Calculated properties

crystal & space group & case & functional & remark & result \\
\hline
cyclo[C(CCH)CHCH(O)CHCH]* → cyclo[C(CC)CHCH(O)CHCH]* + H* on Ru(10-11) & - & - & r2SCAN+rVV10//rev-vdW-DF2 & the same calculation in rev-vdW-DF2 missed its lab check & activation barrier from the adsorbed reactant 0.71 eV \\
amorphous Al2O3 between TiN(001) electrodes with 5.2 more O per nm² & - & O atom (bonded to 1 H at 1.00 Å and 3 Al at 1.91 to 2.09 Å; bonded to the added H; 3.5 Å into the amorphous Al2O3 from the electrode's outer plane) at interstitial H (2.5 Å into the amorphous Al2O3 from the electrode's outer plane) in a stack & r2SCAN ΔSCF & atoms' shifts narrowly missed their lab check; one small model of the interface; the stack has a lower, rebuilt form; the shift's zero is unsure by a few tenths of an eV & core-level O 1s binding-energy shift (relative to the mean line 3 to 5.5 Å from the metal in the amorphous Al2O3 without the defect) 1.13 eV \\
a-SiO2 with a surface OH coverage of 4.1 per nm² & - & reaction AlMe2(OiPr) → AlC4H10O* + CH3* (AlMe2(OiPr) = isopropoxodimethylaluminium), 1.45 nm² of surface per supercell & optB88-vdW//r2SCAN+rVV10 & r2SCAN+rVV10 missed its lab check on barriers; one patch of a glass that a learned potential made; the slab has a lower form & transition-state energy (relative to the separated reactants) 1.76 eV \\
a (110) superlattice of perovskite SrTiO3 and BaZrO3 & - & 1 and 1 cation planes in turn, stress-free, space group Fmm2, pseudocubic axes a ≤ b & PBEsol on r2SCAN+rVV10 geometries & not checked against measurements & mean Born effective charge of Zr along a 6.49 e; mean Born effective charge of Zr along b 6.49 e; mean Born effective charge of Zr along c 5.96 e; mean Born effective charge of Ti along a 6.21 e; mean Born effective charge of Ti along b 6.21 e; mean Born effective charge of Ti along c 4.92 e \\
C-precovered Rh(111) (4.0 C per nm²) with adsorbed CO & - & slab area 1.01 × 10⁻¹⁴ cm² per cell & optB88-vdW//rev-vdW-DF2 & the same calculation in rev-vdW-DF2 missed its lab check on clean surfaces & adsorption energy (negative if bound) -1.82 eV; change in adsorption energy from the clean surface (positive if weaker) 0.18 eV \\
gaseous TiO(OH) & - & name: hydroxooxotitanium & binary-encounter-Bethe (BEB) theory on Hartree-Fock orbitals with an ωB97M-V threshold & not checked against measurements; its ionization threshold is unsure; Hartree-Fock's electronic state may differ from DFT's & total electron-impact ionization cross section at 8 eV 0.00466 Å²; total electron-impact ionization cross section at 10 eV 0.135 Å²; total electron-impact ionization cross section at 12 eV 0.327 Å²; total electron-impact ionization cross section at 15 eV 1.21 Å²; total electron-impact ionization cross section at 20 eV 2.70 Å²; total electron-impact ionization cross section at 30 eV 4.72 Å² \\
gas-phase ligand-exchange reaction SiCl(CH3)3 + Zn(C2H5)2 → Si(CH2CH3)(CH3)3 + Zn(C2H5)Cl & - & - & transition-state theory with Eckart tunneling on r2SCAN-D4//ωB97X-D3(BJ) & not checked against measurements & log10 of the rate constant in cm³ molecule⁻¹ s⁻¹ (100 °C, high-pressure limit) -33.2; log10 of the rate constant in cm³ molecule⁻¹ s⁻¹ (200 °C, high-pressure limit) -29.5; log10 of the rate constant in cm³ molecule⁻¹ s⁻¹ (300 °C, high-pressure limit) -27.1; log10 of the rate constant in cm³ molecule⁻¹ s⁻¹ (400 °C, high-pressure limit) -25.4 \\
gaseous N,N'-di-tert-butylacetamidine (HtBu-amd) & - & N atom (bonded to H and 2 C), isolated, in vacuum & RPBE ΔSCF on r2SCAN+rVV10 geometries & - & core-level N 1s binding energy (from the vacuum level, calibrated to one measured line) 404.44 eV; core-level N 1s binding-energy shift (relative to N bonded to 3 H in gaseous NH3) -1.08 eV \\
shorted parallel-plate capacitor made of (0001)-oriented WZ Al0.75Sc0.25N and (111)-oriented, nitrogen-terminated ZrN electrodes & - & rock-salt ZrN contacts strained to fit a film 8 cation layers thick, ordered alloy with the less common cation in zigzag chains, single polarization domain & HSE06 band edges on the r2SCAN+rVV10 line-up & this method missed its lab check; an electrode reconstructed; an interface reacted & electron barrier (interface that the polarization points away from) 3.28 eV; electron barrier (interface that the polarization points toward) 2.71 eV; hole barrier (interface that the polarization points away from) 1.56 eV; hole barrier (interface that the polarization points toward) 2.13 eV \\
gas-phase reaction Ru(C6H6)(dmbd) → Ru(C6H6) + dmbd & - & dmbd: 2,3-dimethylbutadiene & a collision-limit estimate on ωB97M(2)//PBE0-D3(BJ) & not checked against measurements; far from the other functionals & log10 of an upper bound on the high-pressure rate constant in s⁻¹ (200 °C) -24.2; log10 of an upper bound on the high-pressure rate constant in s⁻¹ (300 °C) -16.5; log10 of an upper bound on the high-pressure rate constant in s⁻¹ (400 °C) -11.1 \\
β-ZrF4 (100) surface & - & reaction Zr* + 4 F* + 2 Al(CH3)3(g) → Zr vacancy + ZrF2(CH3)2(g) + 2 AlF(CH3)2(g) at a top Zr atom (originally bonded to 6 F), periodic surface cell, 1.54 nm² in area & ωB97M-V//r2SCAN+rVV10 & r2SCAN+rVV10 missed its lab check on which materials etch & overall reaction energy per atom removed 4.02 eV \\
the reaction CN* → C* + N* on Si-terminated MnP-type RhSi(011) (axes b < a < c) & - & - & optB88-vdW//rev-vdW-DF2 & not checked against measurements & reaction energy (each species adsorbed separately) 2.01 eV \\
cyclo[C(CHCH3)CHCHCHCH]* → cyclo[C(CHCH2)CHCHCHCH]* + H* on Mo(110) & - & - & harmonic transition-state theory on r2SCAN+rVV10//rev-vdW-DF2 & the same calculation in rev-vdW-DF2 missed its lab check on barriers & log10 of the forward rate constant in s⁻¹ (200 °C) 10.9; log10 of the forward rate constant in s⁻¹ (300 °C) 11.2; log10 of the forward rate constant in s⁻¹ (400 °C) 11.5; log10 of the backward rate constant in s⁻¹ (300 °C, per site at unit coverages) 3.2; log10 of the reaction probability per collision from the gas (300 °C) 0.0 \\
post-perovskite NaIrO3 & - & at the r2SCAN equilibrium geometry, lattice constants ordered a < c < b & r2SCAN + Boltzmann transport with a constant mean free path & this method missed its lab check; so anisotropic that a polycrystal's value can lie far from the mean; numerically unsure, as it hardly conducts in one direction & ordinary weak-field Hall coefficient at 295 K (negative if electron-like) (field along a) -6.30 ×10⁻¹⁰ m³/C; ordinary weak-field Hall coefficient at 295 K (negative if electron-like) (field along b) -1.67 ×10⁻¹⁰ m³/C; ordinary weak-field Hall coefficient at 295 K (negative if electron-like) (field along c) 0.292 ×10⁻¹⁰ m³/C; ordinary weak-field Hall coefficient at 295 K (negative if electron-like) (averaged over directions) -2.56 ×10⁻¹⁰ m³/C \\
Ce-doped tetragonal ZrO2 (P42/nmc) with 18.8% of the cation sites substituted & - & zero stress, one Zr26Ce6O64 special quasirandom structure (SQS) & HSE06 on r2SCAN+rVV10 geometries & not checked against measurements & calculated band gap (counting any defect levels) 4.03 eV \\
[Al(OH)3(H2O)2] = [Al(OH)4]⁻ + H2O + H⁺ in water & - & - & DLPNO-CCSD(T)/CBS//B3LYP-D4 plus ωB97M-V/SMD solvation with no outer waters and a literature proton hydration energy & the same calculation in ωB97M-V/SMD missed its lab check; the method's mean absolute error on like measurements is 4.4 log units & pKa at 25 °C 2.5 \\
reactant complex of the gas-phase reaction Ru(acac)2(CO) + SiH3OH → RuH(OSiH3)(acac)2(CO) & - & singlet; second reactant: a molecular model of a lone silanol, in its smallest model; surface modeled: silica; acac: acetylacetonate & ωB97X-D3(BJ) & - & H-O distance (bond that the reaction breaks) 0.97 Å; H-O Mayer bond order (bond that the reaction breaks) 0.91; Ru-H distance (bond that the reaction forms) 2.98 Å; Ru-H Mayer bond order (bond that the reaction forms) 0.00; Ru-O distance (bond that the reaction forms) 3.29 Å; Ru-O Mayer bond order (bond that the reaction forms) 0.00 \\
tetragonal BaTiO3 & P4mm & As incorporated on the O sublattice, at the 1b Wyckoff position with 2 Ti nearest neighbours, average distance 2.05 Å & r2SCAN with HSE06 band edges & the perfect host is probably unstable at 0 K; the host's gap is unsure; this method missed its lab check & transition level above valence band (+3/+1) 2.33 eV; transition level below conduction band (+3/+1) 0.98 eV \\
gas-phase dissociation MoCl5(SMe2)⁺ → MoCl5 + Me2S⁺ & - & - & ωB97M-V//ωB97X-D3(BJ) & not checked against measurements; far from the other functionals; a ground state's spin is unsure & dissociation energy at 0 K 0.58 eV \\
Si_3≡Si• defect near the interface of the HfO2/SiO2/Si(001) stack & - & 0.4 Å into the Si from interface 1, the upper (001) face of Si against SiO2, total charge 0, reaction: Si-H → bare Si + H in a nearby bond & HISS & one path at one site in one model; the products have a lower arrangement; the same calculation in HSE06 missed its lab check & reverse barrier 0.81 eV; reaction energy (final less initial state) 1.98 eV \\
a-InGaZnO (In:Ga:Zn = 4:1:1) & - & O atom (bonded to 2 In and 1 Ga at 1.83 to 2.09 Å), quenched sample no. 3, free of defects & LAK on r2SCAN geometries & such values missed their lab check; a learned potential made the glass & quadrupole coupling C_Q of ¹⁷O 4.70 MHz \\
bare W(110) & - & reaction MoO2Cl2 → MoO2Cl* + Cl* at a full inhibitor layer of butanethiol (bound by BuSH → C4H9* + S* + ½ H2; 2.7 per nm²), less one molecule per cell,, 1.48 nm² cell, gas at 10 Pa & transition-state theory on optB88-vdW//r2SCAN+rVV10 & not checked against measurements; an upper limit; with estimated vibrations & log10 of the net rate per site in s⁻¹, ignoring competing reactions (250 °C) 4.2; log10 of the net rate per site in s⁻¹, ignoring competing reactions (400 °C) 4.2; log10 of the net rate per site in s⁻¹, ignoring competing reactions (550 °C) 4.1 \\
rock-salt MgO & - & Co incorporated on the Mg sublattice, lowest formation energy configuration for each q & HSEsol & the supercell may bias an open shell's anisotropy; not checked against measurements & slope of the formation energy with tensile biaxial strain in the (001) plane (charge 0) -5 meV/%; slope of the formation energy with tensile strain under uniaxial stress along [110] (charge 0) -3 meV/% \\
reactant complex of the gas-phase protolysis Ir(acac)3 + HCl → Ir(acac)2Cl + Hacac & - & singlet; Hacac: acetylacetone (enol), acac: acetylacetonate & ωB97X-D3(BJ) & - & entropy at 298 K and 1 bar relative to the separated reactants -121.5 J/(mol K); total Hirshfeld charge on the first reactant's atoms 0.08 e \\
the gas-phase dissociative ionization e⁻ + CrMe → Cr + CH3⁺ + 2 e⁻ & - & - & B2GP-PLYP-D3(BJ)//ωB97X-D3(BJ) & not checked against measurements & thermochemical threshold energy at 0 K 11.66 eV \\
hexagonal Os & P63/mmc & isolated [10-10] wire in vacuum, 0.95 nm in diameter,, 24-atom repeat unit, axial transport at 300 K & PBEsol on rescaled r2SCAN geometries & not checked against measurements; functionals differ widely on its moments & ballistic conductance (Fermi level shifted by -0.2 eV) 5.83 G₀; ballistic conductance (Fermi level shifted by -0.1 eV) 4.87 G₀; ballistic conductance (Fermi level shifted by +0.1 eV) 5.82 G₀; ballistic conductance (Fermi level shifted by +0.2 eV) 5.85 G₀ \\
Al adatom on Al-terminated D023 Al3Zr(110) & - & lowest-energy termination, no surface reconstruction & r2SCAN + transition-state theory with r2SCAN vibrations & this method missed its lab check on pure metals' adatoms; uses lower magnetic states in which it wasn't relaxed & log10 of the defect's own diffusion coefficient in cm²/s at 300 °C (along [-110]) -8.6; log10 of the surface mass-transport diffusivity δD in cm³/s at 100 °C (along [-110], stoichiometric crystal) -24.3; log10 of the surface mass-transport diffusivity δD in cm³/s at 300 °C (along [-110], stoichiometric crystal) -18.8; log10 of the surface mass-transport diffusivity δD in cm³/s at 400 °C (along [-110], stoichiometric crystal) -17.3 \\
an isolated pair of neutral C and Na atoms & - & lowest electronic state found, classical scattering by the repulsive part of the potential, by centre-of-mass energy & scalar-relativistic Hartree-Fock & not checked against measurements & momentum-transfer cross section (at 100 eV) 1.54 Å²; momentum-transfer cross section (at 300 eV) 0.777 Å²; momentum-transfer cross section (at 1000 eV) 0.315 Å²; momentum-transfer cross section (at 3000 eV) 0.106 Å² \\
aqueous Si–N bond hydrolysis in the silicon nitride model cluster Si(NHSiH3)2(OH)-NHSiH3 with assistance from H2PO4⁻ & - & microsolvated by 3 extra waters, 1 mol/L etchant, associative route & r2SCAN-D4/SMD//B3LYP-D4 & this method missed its lab check & Gibbs energy of the reactant complex relative to the separated reactants (25 °C) 12.6 kJ/mol; Gibbs energy of the first transition state relative to the separated reactants (Si-O forms, 25 °C) 71.5 kJ/mol; Gibbs energy of the first intermediate relative to the separated reactants (adduct, 25 °C) 53.3 kJ/mol; Gibbs energy of the second transition state relative to the separated reactants (H transfer, 25 °C) 51.2 kJ/mol; Gibbs energy of the second intermediate relative to the separated reactants (adduct, 25 °C) 34.9 kJ/mol; Gibbs energy of the product complex relative to the separated reactants (25 °C) -21.7 kJ/mol \\
diamond cubic Si & Fd-3m & Fe interstitial & DD-RSH-CAM & a lower state may be missing; a less sure level; not converged with the cell's size; a charge may not be stable; this method missed its lab check on levels & zero phonon line (electron capture at charge +2) 0.87 eV; relaxation energy (electron capture at charge +2) 0.06 eV; emission peak if radiative (electron capture at charge +2) 0.81 eV; emission width at 300 K (electron capture at charge +2) 0.13 eV \\
tetragonal In & I4/mmm & body-centred tetragonal structure, in tension along [001], other stresses relaxed & PBEsol & in r2SCAN the structure is unstable, or nearly so, even before it's strained & true tensile stress (at 45% tensile strain) 5.59 GPa; true tensile stress (at 47.5% tensile strain) 5.51 GPa \\
molecular O2 interstitial defect in low-density a-InGaZnO4 (5.53 g/cc) & - & average over void-adjacent sites, E_F = E_C, referenced to gas-phase O2 & HISS & a learned potential made the glass; not checked against measurements, and a related check on crystals missed; without dispersion & formation energy (charge 0) 0.44 eV; formation energy (charge -1) -0.44 eV; formation energy (charge -2) -1.00 eV \\